DFT results

When the L12 Fe3Pt (111) surface (Pm-3m) (8.6-Å-thick slab) is calculated with PBE, the work function is 4.8 eV.
When tetragonal Ge2CO2 (I-4m2) is calculated with PBE+D3(BJ), the theoretical smallest direct gap is 1.466 eV.
We ran PBEsol on the (010) surface of TaNbAsP (Imm2) (5.1 Å film) and found that its work function is 4.5 eV.
We ran PBE on Cd substituting for Fe in monoclinic KFeTe2 (C2/c) (1-in-8 doping, with +3% equibiaxial strain parallel to (010)) (remark: doubtful: the moment doesn't fit the electron count, so bands are partly filled on this k-mesh) and found that its net spin moment of the cell is 4.673 μB and its largest spin moment on one atom is 3.067 μB.
We ran r²SCAN on Ta2V3CN4 (I4/mmm) (remark: doubtful: it includes the strain energy of another functional's geometry) and found that its formation energy is -1.0 eV per atom.
We ran PBEsol on the monoclinic PtPdTe4 (010) surface (P2_1/c) (6.8-Å-thick slab) and found that its surface energy is 0.3 J/m².
We ran PBEsol on the (11-20) surface of WSiC2 (P63mc) (4.6 Å film) and found that its density of states within about 0.2 eV of the Fermi level is 0.325 states/eV per atom.
When B20 CoGe is calculated with r²SCAN, the volume is 12 Å³ per atom.